DFT results

| crystal | space group | case | theory | remark | result |
|---|---|---|---|---|---|
| a-InGaZnO4 cooled at a rate of 270 × 10¹² K/s | - | Ga atom (bonded to 4 O at 1.81 to 1.91 Å) (the higher in coupling of 2 such), undefected host, quenched structure no. 6 | DFT-r2SCAN | such values missed their lab check; a learned potential made the glass | C_Q (e²qQ/h) of ⁷¹Ga 18.4 MHz; asymmetry parameter η of the electric field gradient tensor 0.66 |
| the gas-phase dissociation tBuOH⁺ → tBu + OH⁺ | - | parent molecule: tert-butanol | ωB97M-V//ωB97X-D3(BJ) | not checked against measurements | D(0 K) 7.41 eV |
| wurtzite AlN | P63mc | Br on N's site, charge +2, no free-carrier scattering, 1e20 defects/cm³ | HSE06 (partly with r2SCAN force constants) + T-matrix and Boltzmann transport | the same calculation in r2SCAN missed its lab check on dopants that give free carriers | average defect scattering rate of 2 THz phonons from mass contrast alone 0.84 ns⁻¹; average defect scattering rate of 3 THz phonons from mass contrast alone 5.9 ns⁻¹; average defect scattering rate of 4 THz phonons from mass contrast alone 32 ns⁻¹; average defect scattering rate of 6 THz phonons from mass contrast alone 200 ns⁻¹; average defect scattering rate of 8 THz phonons from mass contrast alone 60 ns⁻¹; average defect scattering rate of 12 THz phonons from mass contrast alone 89 ns⁻¹ |
| free-standing ZrO2 slab (parent phase: monoclinic P21/c, orientation: (111), cation layers: 5) | - | 1-by-2 cell, both faces clean | r2SCAN+rVV10 | not checked against measurements; the k-mesh can miss a band edge | average ionization potential of the two surfaces 7.11 eV; average electron affinity (EA) of the top and bottom surfaces 2.88 eV; theoretical bandgap (counting any surface states) 4.23 eV |
| substitutional Ga at a site 1.4 Å below the Mo(100) surface | - | - | rev-vdW-DF2 | this method missed its lab check on pure metals; reference state: run without spin, though it may be magnetic | ΔE_seg (this site minus the equivalent site at 4.6 Å depth) 0.07 eV |
| amorphous In-Ga-Zn oxide (In:Ga:Zn = 2:1:1) | - | In atom (bonded to 5 O; 2.59 Å from the defect) at interstitial H (charge +1; as a hydroxyl; nearest metals Zn at 2.6 Å, In at 2.6 Å, In at 2.6 Å, Zn at 3.0 Å and Ga at 3.0 Å) | LAK on r2SCAN geometries | such values missed their lab check, which had only other elements; a learned potential made the glass; the sign means little, as η is near 1 | nuclear quadrupole interaction constant C_Q(¹¹⁵In) -128 MHz |
| Ru + Lu system (two neutral atoms in free space) | - | lowest electronic state found, classical scattering, repulsive part of the potential, vs. center-of-mass energy | scalar-relativistic MP2 | not checked against measurements; less sure, as one determinant describes the pair poorly; far from CCSD(T), as second order isn't enough | transport cross-section σtr at E = 100 eV 4.53 Å²; transport cross-section σtr at E = 300 eV 3.11 Å² |
| SiH3(NMe2) adsorbed on Ru(0001), with a full layer of H in fcc hollows | - | 0.99 intact molecules per nm² | r2SCAN+rVV10 | - | q_ads (Bader, net) 0.30 e; adsorbate-induced work function change -1.00 eV |
| the gas-phase reaction Ti(NMe2)4 + SiH4 → TiH(NMe2)3 + SiH3(NMe2) | - | - | CCSD(T)//PBE0-D3(BJ) | not checked against measurements | ΔH_rxn at 298 K 59.9 kJ mol⁻¹ |
| amorphous HfO2 with 6.7 OH per nm² | - | reaction Hf(NMe2)4 → HfC8H24N4(H)* (in which the surface's O-H bond parts, with what it took from the surface in brackets; Hf(NMe2)4 = tetrakis(dimethylamido)hafnium) at a full inhibitor layer of 2,2,6,6-tetramethyl-3,5-heptanedione (enol) (bound by Hthd + OH* → C11H19O2* + H2O; 1.7 per nm²), 1.19 nm² cell, gas at 10 Pa | transition-state theory on optB88-vdW//r2SCAN+rVV10 | not checked against measurements; one patch of a glass that a learned potential made; the product can fall back, so it assumes a further step that takes 1 s; with estimated vibrations | log10(r_net / s⁻¹) per site at 150 °C, competing reactions neglected -14.3; log10(r_net / s⁻¹) per site at 250 °C, competing reactions neglected -14.4; log10(r_net / s⁻¹) per site at 350 °C, competing reactions neglected -15.4 |
| the aqueous oxidation of the Si-Si bond of SiH2(SiH3)-SiH3 (a cluster model of silicon) by ClO⁻ | - | 3 further explicit waters, etchant at 1 mol/L, an alternative to the lowest path found, one-step oxidation | DLPNO-CCSD(T)/CBS//B3LYP-D4 plus ωB97M-V/SMD solvation | this method missed its lab check | Gibbs free energy of activation ΔG‡ at 25 °C for the greatest climb from the reactants or any previously reached minimum 60.5 kJ mol⁻¹ |
| Ge1 Hf2 | I4/mcm, no. 140 | relaxed using the r2SCAN functional | r2SCAN + spin-orbit coupling + Boltzmann transport with a constant mean free path | the same calculation in r2SCAN missed its lab check; so anisotropic that a polycrystal's value can lie far from the mean | normal Hall coefficient at 295 K (low field along a, negative for n-type conduction) 2.83 ×10⁻¹⁰ m³/C; low-field ordinary RH (295 K, H ∥ c) 12.3 ×10⁻¹⁰ m³/C; direction-averaged ordinary low-field Hall coefficient RH at 295 K (negative for electrons) 5.99 ×10⁻¹⁰ m³/C |
| gas-phase dissociative ionization e⁻ + SiH(OMe)2 → Si(OMe)2 + H⁺ + 2 e⁻ | - | - | ωB97M-V//ωB97X-D3(BJ) | not checked against measurements | Eth (thermochemical, 0 K) 15.00 eV |
| amorphous In2O3 | - | In atom (bonded to 5 O; 2.58 Å from the defect) at interstitial H (charge -1; as H on metal; nearest metals In at 1.9 Å, In at 1.9 Å, In at 2.6 Å, In at 2.6 Å and In at 3.8 Å) | DFT-r2SCAN | not checked against measurements; a learned potential made the glass; usually not the lowest form at this charge; without the cell's charged background, about 0.2 eV higher per unit of positive charge; with the core hole its sign may differ | initial-state indium 1s core-electron binding energy minus its mean value in the film without defects -0.25 eV; initial-state In 1s core-level binding energy shift relative to the same atom in the defect-free structure 0.08 eV |
| the gas-phase dissociative ionization e⁻ + SiF3(OEt) → SiF3 + OEt⁺ (rearranged) + 2 e⁻ | - | - | CCSD(T)//ωB97X-D3(BJ) | not checked against measurements | Eth (thermochemical, 0 K) 11.81 eV |
| an isolated pair of neutral Al and Re atoms | - | lowest electronic state found, relative to the separate atoms | scalar-relativistic LDA | not checked against measurements | E_int at R = 0.6 Å 762.2 eV; E_int at R = 0.7 Å 447.2 eV; E_int at R = 0.8 Å 276.6 eV |
| gas-phase reaction Al(N(CH3)2)2(acac) → Al(CH3C(O)CHC(CH2)O)(N(CH3)2) + HN(CH3)2 | - | acac: acetylacetonate | r2SCAN-D4//PBE0-D3(BJ) | the same calculation in ωB97M-V missed its lab check on main-group barriers; the saddle lies below the separated products | one-step enthalpy of activation, 298 K 111.5 kJ mol⁻¹ |
| oxygen interstitial (O_i) in a-In-Ga-Zn-O with In:Ga:Zn = 3:2:1 | - | at a site where it rests at charge 0 as a peroxide ion, with O bonded to In at 2.11 Å, In at 2.34 Å, In at 2.56 Å, and O bonded to In at 2.17 Å, In at 2.26 Å, In at 2.31 Å | DFT-r2SCAN | a learned potential made the glass; not checked against measurements, and a related check on crystals missed; one site in one model; includes a lasting rearrangement of the glass | (0/−2) level relative to the valence band maximum 0.61 eV |
| Ar + Bi system (two neutral atoms in free space) | - | most stable electronic state found, E = 0 for the dissociated atoms | scalar-relativistic LDA | not checked against measurements; lacks spin-orbit coupling, which matters here | E_int at R = 1.6 Å 19.96 eV; E_int at R = 1.8 Å 9.478 eV; E_int at R = 2 Å 4.578 eV; E_int at R = 2.2 Å 2.346 eV; E_int at R = 2.4 Å 1.393 eV; E_int at R = 2.6 Å 0.886 eV |
| free-standing (100)-cut membrane of rutile-structured SnO2 (P42/mnm) comprising 6 cationic layers | - | 2×1 periodicity, 2 × (oxygen exchanged for NH) on each of the two faces per 30 Å² cell | LDA on r2SCAN+rVV10 geometries | not checked against measurements; sensitive to the arrangement of H | vacuum-level difference ΔE_vac between the two sides (absolute value) 0.99 eV |
| bare W(110) | - | reaction RuCp2 → Ru(C5H5)* + C5H5* (RuCp2 = bis(cyclopentadienyl)ruthenium), 1.13 nm² cell | rev-vdW-DF2//r2SCAN+rVV10 | not checked against measurements | reaction energy from the separated reactants to the adsorbed products -4.39 eV |
| Cd substituting for Al at the Σ5 (210)[001] symmetric tilt grain boundary in fcc Al | - | one Cd atom per 0.18 nm² of boundary, pulled along its normal at 0 K with the lateral lattice held, 32-site bicrystal 4.0 Å across at its narrowest with boundaries 15 Å apart, strain counted from the clean bicrystal's length, tension positive | DFT-PBEsol | not fully relaxed | normal stress at 18.75% elongation 4.9 GPa; normal stress at 19.5% elongation 6.0 GPa; normal stress at 21% elongation 5.6 GPa |
| an O vacancy with added 2 H near the interface of SiO2 on the polar faces of 4H-SiC | - | 0.9 Å into the amorphous SiO2 from interface 1, the Si face, (0001), of 4H-SiC against SiO2 | DFT-HSE06 | one site in one model; the passivant doesn't stay bonded at the defect; not checked against measurements | E_bind(2 H) referenced to free atoms, positive for binding, q = +2 for both initial and final states 6.06 eV; binding energy (positive if bound) relative to 2 free H atoms (Fermi level at the VBM of 4H-SiC) 6.06 eV |
| tungsten disilicide (WSi2) | I4/mmm, no. 139 | off-center substitutional H at the W site | DFT-PBEsol | not checked against measurements | E_f − E_f,min for H sites, W-rich limit bounded by zero native defect formation energy 5.91 eV; E_f − E_f,min for H sites, Si-rich limit bounded by zero native defect formation energy 0.00 eV; relative formation energy of H (most stable site = 0) at chemical potentials midway between the two limits 2.01 eV |